r²SCAN gives hexagonal YGaO3 [P63cm] a r2SCAN high-frequency relative permittivity of 3.90.
r2SCAN+rVV10 predicts that Mg3Zn12GeF32 [C2, no. 5] has a computed band gap Eg of 3.6 eV.
HSE06 predicts that 3R-YCuO2 has a computed band gap Eg of 3.9 eV. When YCuO2 (phase not stated) is measured, the optical gap is 3.5 eV.
r²SCAN predicts that the (21-31) facet of intermetallic CaPd4Al [P6/mmm, no. 191] has a surface energy per unit area of 1.4 J m⁻².
r²SCAN predicts that the yttrium zinc sulfide Y6ZnS5 [P4/nmm, no. 129] (spin-paired calculation) has a cell volume per atom of 22 Å³ per atom.
r²SCAN predicts that the (100) facet of barium scandium tungsten oxide Ba3Sc2W2O12 [Pn-3m, no. 224] (remark: may be polar) has a surface energy per unit area of 1.2 J m⁻².
r²SCAN predicts that the (112) facet of intermetallic NbRh [P4/mmm, no. 123] has a workfunction of 3.9 eV.
r²SCAN gives the lanthanum titanium niobium oxide LaTiNbO6 [P2_12_12_1, no. 19] a computed band gap Eg of 3.4 eV.
B3LYP predicts that Ba16AcSn15O47F [P1, no. 1] has a cell volume per atom of 15 Å³ per atom.
r2SCAN with spin-orbit coupling, by independent particles and with the shift to HSE06's gap, at long wavelengths gives Ba7Hf4O13(O2)2 [C2/c, no. 15] (gap: HSE06, wavelength: 589, thickness: 500) a long-wavelength refractive index (IPA + SOC) of 1.96 and a long-wavelength birefringence in the independent-particle approximation with spin-orbit coupling of 0.012.
r2SCAN+rVV10 predicts that K3SbO [P-1] has a shear modulus of 9 GPa and an E of 23 GPa.
r2SCAN+rVV10 gives the (102) facet of lithium copper iodide LiCuI2 [I-42d, no. 122] an ionization energy of 5.3 eV.
r2SCAN+rVV10 predicts that Be2TeSe [Pmc2_1, no. 26] has a compression modulus of 69 GPa.
r²SCAN gives the (100) facet of Li3Zn2Be2Al3S10 [P1, no. 1] a surface energy per unit area of 0.5 J m⁻².
PBEsol predicts that the (0001) surface of Zn3Ge5Re4O6N10 [R3m] (remark: may be polar) has a surface energy per unit area of 1.7 J m⁻².
r2SCAN+rVV10 gives KRu2Sb2 [I4/mmm] a net magnetic moment μ of 0.0 μB per atom.
r²SCAN gives the magnesium scandium aluminum oxide Mg2ScAlO5 [Cmcm, no. 63] a shear modulus of 118 GPa and an E of 293 GPa.
HSE06 predicts that BaMgPF [P4/nmm, no. 129] has a computed band gap Eg of 2.5 eV.
r2SCAN+rVV10 gives the potassium lanthanum telluride KLa2Te3 [P6_3/mmc, no. 194] a formation enthalpy of -1.8 eV/atom.
HSE06 predicts that GaAlSeS [R3m, no. 160] has a computed band gap Eg of 2.2 eV.
r²SCAN predicts that SnGe2O6 [C2/c] has a formation enthalpy of -1.8 eV/atom.
r²SCAN gives the (10-10) surface of Y3Th2Sn3 [P63/mcm] a surface energy per unit area of 1.1 J m⁻².
r²SCAN predicts that the (100) facet of rubidium niobium oxide Rb4Nb9O16 [Fmm2, no. 42] has a workfunction of 1.3 eV.
r2SCAN+rVV10 gives Mg3In2AlP3Se2S [Pmn2_1, no. 31] a density ρ of 3.50 g/cc, a decomposition energy ΔEd (compound minus competing phases) of 49 meV atom⁻¹ and a cohesive energy per atom of 3.76 eV/atom.
r²SCAN predicts that intermetallic RuIr3 [R-3m, no. 166] has a formation enthalpy of 0.0 eV/atom.
r²SCAN predicts that intermetallic RhPt5Cu2Al2 [Amm2, no. 38] has a compression modulus of 224 GPa.
PBEsol gives Pt3Si [Pnma] a formation enthalpy of -0.5 eV/atom. In the lab, Pt3Si (phase not stated) shows a formation enthalpy of -211 kJ/mol (298 K).
r2SCAN+rVV10 gives NiNbF8 [P2/c] a formation enthalpy of -2.8 eV/atom.
r²SCAN gives interstitial H in W4Mo4Re3Si22 [C2/m] a relaxation volume of one H interstitial of 3.6 Å³.
r²SCAN predicts that the magnesium zinc oxide MgZn3O4 [P6_3mc, no. 186] has a cell volume per atom of 12 Å³ per atom.
r2SCAN+rVV10 gives Ta8As3Se [P4mm, no. 99] a computed band gap Eg of 0.0 eV.
r²SCAN predicts that the (20-1) facet of MgSc8(SH)6Se2S8 [C2, no. 5] has a surface energy per unit area of 0.5 J m⁻².